1. CH$_3$C(O)CHC(CH$_2$)O* → CH$_3$CCHC(CH$_2$)O* + O* step on a η2-CuAl(001) slab with Al/Cu termination, Miller indices referred to axes b < c < a: harmonic transition-state theory on rev-vdW-DF2 (remark: this method missed its lab check on barriers) log10 of the rate constant of the forward reaction in s⁻¹ at 200 °C -1.5, log10 of the rate constant of the forward reaction in s⁻¹ at 300 °C 0.9, log10 of the rate constant of the forward reaction in s⁻¹ at 400 °C 2.5, base-10 logarithm of the per-site reverse rate constant in s⁻¹ at 300 °C and unit coverages -0.8
2. Hf$_{0.5}$Zr$_{0.5}$O$_2$:Sn (Pca2₁, Sn on 6.25% of cation sites), clamped to the polar phase's (001) plane at 0% biaxial strain, in its own lowest orientation, one quasi-random Hf15Zr15Sn2O64 cell: PBEsol (remark: not checked against measurements) minimum pseudocubic lattice parameter 5.033 Å, middle pseudocubic lattice parameter 5.059 Å, longest pseudocubic lattice constant 5.248 Å
3. N on O's site with added H near the interface of amorphous HfO2 on amorphous In3GaZn2O8, 2.6 Å into the amorphous In3GaZn2O8 from interface 1: TASK (remark: one site in one model; the glass itself may hold the carrier; the passivant doesn't stay bonded at the defect; a nearby site is lower; a lower state of another sort isn't counted; includes a wider rearrangement of the stack; the same calculation in HSE06 missed its lab check) +6/+5 CTL referenced to the VBM of amorphous In$_3$GaZn$_2$O$_8$ 0.17 eV, +5/0 CTL referenced to the VBM of amorphous In$_3$GaZn$_2$O$_8$ 0.52 eV
4. GaAs (F-43m, No. 216), ordered alloy with Cd substituting for 1 of 8 Ga atoms, neutral Ga7CdAs8 cell of symmetry F-43m, in shear on (111) along [11-2], other stresses relaxed: r2SCAN (remark: on a k-mesh that may miss the band edges) calculated bandgap E$_g$ under 0% shear deformation (lowest empty minus highest filled level, zero when the guest atom adds free electrons or holes) 0.00 eV, calculated bandgap E$_g$ under 1.4% shear deformation (lowest empty minus highest filled level, zero when the guest atom adds free electrons or holes) 0.00 eV, calculated bandgap E$_g$ under 3.5% shear deformation (lowest empty minus highest filled level, zero when the guest atom adds free electrons or holes) 0.00 eV, calculated bandgap E$_g$ under 7% shear deformation (lowest empty minus highest filled level, zero when the guest atom adds free electrons or holes) 0.00 eV, calculated bandgap E$_g$ under 10.5% shear deformation (lowest empty minus highest filled level, zero when the guest atom adds free electrons or holes) 0.00 eV, calculated bandgap E$_g$ under 14% shear deformation (lowest empty minus highest filled level, zero when the guest atom adds free electrons or holes) 0.00 eV
5. SiH$_3$CH$_3$* → SiH$_2$CH$_3$* + H* step on CsCl-type RuSi(110) with Ru/Si termination and a CO precoverage of 6.2 nm⁻², 0.97 nm² cell: r²SCAN+rVV10//rev-vdW-DF2 (remark: not checked against measurements; it may split as it lands) ΔE$_{rxn}$ (species adsorbed separately) -0.36 eV
6. tetragonal (P42/nmc) Hf0.5Zr0.5O2 with C on 3.12% of the anion sites and compensating vacancies on 3.12% of the O sites, stress-free, one quasi-random Hf16Zr16C2O60 cell: PBEsol (remark: the same calculation in r2SCAN+rVV10 missed its lab check) one third of the trace of the static dielectric tensor at fixed strain 45.3, lowest principal low-frequency permittivity at constant strain, electronic plus ionic 21.8, intermediate principal static κ at fixed strain 51.3, largest principal static dielectric constant at fixed strain 62.8
7. amorphous 2:1:2 indium-gallium-zinc oxide, Ga atom (bonded to 5 O; to 4 O without the defect; 3.50 Å from the defect) at an O vacancy (charge 0; the missing O was bonded to 1 In, 1 Ga and 1 Zn; nearest metals Ga at 1.6 Å, In at 1.6 Å, Zn at 2.0 Å, In at 3.3 Å and Zn at 3.4 Å): r2SCAN (remark: such values missed their lab check; a learned potential made the glass) ⁷¹Ga quadrupolar coupling constant C_Q -10.0 MHz, EFG tensor asymmetry 0.26
8. Al(Me-amd)(CH3) adsorbed on Al/Cu-terminated θ-CuAl2(101), Me-amd: N,N'-dimethylacetamidinate: rev-vdW-DF2 C–C bond length in the adsorbate 1.49 Å
9. hydroxylated (101) face of α-cristobalite SiO$_2$ with 4.9 OH nm⁻² present as single silanols, band of the antisymmetric O-C stretch of CH bonded to two O (one mode per cell) at the reacting site after the step O-HfCl3* + HCOOH → O-HfCl2(O2CH)* + HCl (earlier: HfCl4 binds at O-H and loses Cl as HCl), 1.6 nm² cell: PBEsol (remark: not checked against measurements; another conformer than in r2SCAN+rVV10; the product may have lower forms) infrared intensity per cell for polarization perpendicular to the surface 66 km/mol
10. reaction MoO$_2$Cl$_2$(g) + Si$_2$Cl$_6$(g) + 6 H$_2$(g) → MoSi$_2$(s) + 8 HCl(g) + 2 H$_2$O(g): RPBE//rev-vdW-DF2 (remark: this method missed its lab check, putting depositions too far uphill) electronic energy of reaction 3.36 eV, free energy of reaction, ΔG$_r$, at 200 °C and a partial pressure of 1 bar for each gas 2.17 eV, free energy of reaction, ΔG$_r$, at 300 °C and a partial pressure of 1 bar for each gas 1.85 eV, free energy of reaction, ΔG$_r$, at 400 °C and a partial pressure of 1 bar for each gas 1.54 eV
11. 4H-SiC, ($\mathrm{F_{i}}$ + $\mathrm{Sc_{Si}}$) complex, 4H polytype, charge -2, Cs symmetry, local vibrational mode: the 2nd highest of 4, mostly of atoms other than the defect's F: r2SCAN greater of the fractional contributions to the mode kinetic energy from the 2 C neighbours 2.24 Å away from the F of the defect 0.59, fraction of the mode's kinetic energy on a C atom 2.24 Å from the defect's F atom (smaller fraction of 2 such atoms) 0.21, modal KE fraction (nearby Si, higher value of 2) 0.07, KE(defect F)/KE(mode) 0.03, fraction of the mode's kinetic energy on a nearby Si atom (smaller contribution of 2 such atoms) 0.03
12. unpassivated Al(111) surface, reaction Mo(CO)6 → Mo(CO)5* + CO* (dissociative adsorption), 1.10 nm² cell: RPBE//r²SCAN+rVV10 (remark: r2SCAN+rVV10 missed its lab check on barriers) reverse barrier (largest rise from a minimum to a saddle) 0.94 eV
13. reaction Al(N(CH3)2)3* → Al(N(CH3)2)2* + N(CH3)2* on Al/Sc-terminated Al3Sc(111) precovered with 2.0 Me-amd per nm², 2.03 nm² cell, Me-amd: N,N'-dimethylacetamidinate: RPBE//rev-vdW-DF2 E$_{TS}$ − E(gas-phase reactant) 2.00 eV, change in transition-state energy from the clean surface, with both energies relative to the gas 1.76 eV
14. F-terminated α-Al$_2$O$_3$(0001) (10.2 F/nm²), top Al atom (originally bonded to 3 F and 3 O) carrying 2 CH3CN, in a rebuilt form of the surface, 1.37 nm² cell: r²SCAN+rVV10 (remark: a state may be metastable; the surface has many rebuilt forms, and lower ones may exist) Bader net atomic charge (NAC) of Al 2.61 e, summed ligand Bader charge 0.07 e, outward relaxation of the Al atom 0.11 Å, length of the shortest bond between Al and a surface atom 1.77 Å, number of bonds still linking the Al atom to the surface 4
15. a single Al adatom on bare RuO2(110): rev-vdW-DF2 closest O separation at the diffusion saddle point (lowest-barrier hop) 1.78 Å, adatom height at the transition state of the easiest hop, relative to the clean surface's outermost atom 1.67 Å, q$_{Bader}$(TS), lowest-barrier hop 0.99 e, absolute Hirshfeld spin moment of the adatom at the saddle point of the easiest hop 0.01 Bohr magnetons
16. near-interface Hf-O bond in monoclinic HfO$_2$(001) on a-SiO$_2$, 0.3 Å into the monoclinic HfO2 from interface 1, total charge 0, reaction: Hf-O + H2S → Hf-SH + H-O: RPBE (remark: one path at one site in one model; not checked against measurements) E$_a$ (forward) 0.55 eV, reverse barrier 0.44 eV, reaction energy 0.11 eV